First-principles data

- Cr3Co4Sn2 (P-3m1): HSE (remark: not the ground state) magnetic moment 1.85 μB per atom
- Hg3MnSe4 (P-43m, cubic), (111)-plane biaxial strain: +1%: LDA magnetic moment 0.61 μB per atom